Simulation summary

## an adlayer of Cp on Rh(100), 1.82 nm² cell
optB88-vdW//rev-vdW-DF2 results
remark: not checked against measurements; at best metastable in rev-vdW-DF2; a forced packing, past saturation
mean reaction energy per adsorbate for forming the adlayer from CH₄(g) and H₂(g), at 4.4 nm⁻²: 4.65 eV

## calcium difluoride (CaF₂) [Fm3̄m], Agᵢ
G0W0 from r²SCAN + r²SCAN relaxation energies results
remark: a lower state may be missing; less sure for a partly filled d or f shell; an unsure finite-size correction; the carriers may be the host's own; a charge may not be stable; the host's gap may be too narrow; not converged with the cell's size; not checked against measurements
(+1/+2) level relative to the valence band maximum: 2.15 eV

## transition state of the gas-phase oxidative addition WCp2 + Cl2 → WCp2Cl2, via the spin-singlet route
ωB97X-D3(BJ) results
remark: spin-contaminated
breaking Cl–Cl bond length: 1.98 angstrom
MBO of the breaking Cl–Cl bond: 1.09
length of the shorter forming W–Cl bond: 3.92 angstrom
transition-state Mayer bond order of the shorter forming W-Cl bond: 0.02
longer forming W-Cl bond length: 5.00 angstrom
W-Cl MBO at the longer forming bond: 0.00

## a-InGaZnO₄ with 6.9 surface OH sites per nm², band of the bend of OH bonded to two Zn (the highest in wavenumber of 3 such; one mode per cell) at the reacting site before the step O-MoO2Cl* + H2O → O-MoO2(OH)* + HCl (earlier: MoO2Cl2 binds at O-H and loses Cl as HCl), in-plane cell area of 1.2 nm²
rev-vdW-DF2 results
remark: such values missed their lab check in r2SCAN+rVV10; one small patch, and a learned potential made the glass
harmonic frequency: 972 cm^-1

## TiO₂ (anatase, 16 f.u.) with Ti partially replaced by 1 Y and 1 Sb, lowest-energy config. found, stress σ = 0, s.g. C2
r²SCAN+rVV10 results
remark: not checked against measurements
CN_eff(Sb): 6
Δr_max(Sb) from the ideal site: 0.00 angstrom
⟨Y–X⟩ bond length: 2.161 angstrom
length of the shortest bond to any yttrium atom: 2.122 angstrom
CN_eff(Y): 5.8
Δr_max(Y) from the ideal site: 0.01 angstrom

## amorphous indium gallium zinc oxide with an atomic ratio of In:Ga:Zn = 2:1:3, Zn atom (bonded to 4 O; 3.11 Å from the defect) at interstitial H (charge +1; as a hydroxyl; nearest metals In at 2.5 Å, In at 2.7 Å, In at 2.8 Å, Zn at 2.9 Å and Zn at 3.1 Å)
r²SCAN results
remark: not checked against measurements; a learned potential made the glass; without the cell's charged background, about 0.2 eV higher per unit of positive charge; with the core hole its sign may differ
Zn 1s XPS binding energy shift (initial-state approximation) referenced to the mean of all Zn sites in the defect-free film: 0.23 eV
Zn 1s binding energy shift in the initial-state approximation, relative to the same atom without the defect: 0.01 eV

## a-Ga-Zn-O (cation ratio Ga:Zn = 1:2), Zn atom (neighbours O at 1.87, 1.96, 2.05 and 2.07 Å; nearest metal Ga at 2.89 Å; 2.5 Å from the defect) at interstitial H (charge +1; as a hydroxyl; nearest metals Zn at 2.5 Å, Zn at 2.5 Å, Zn at 2.5 Å, Zn at 2.8 Å and Zn at 2.8 Å)
HSE06 on r²SCAN geometries results
remark: such values missed their lab check; a learned potential made the glass
⁶⁷Zn quadrupolar coupling constant C_Q: -30.3 MHz
η (EFG): 0.03

## hexagonal germanium oxide, P_Ge, charge +1, C2 symmetry, local vibrational mode: the 2nd highest of 9, mainly a stretch of O-P
HSE06 at r²SCAN's lattice results
remark: its lab check passed, but had no case like this
harmonic vibrational frequency: 1104 cm^-1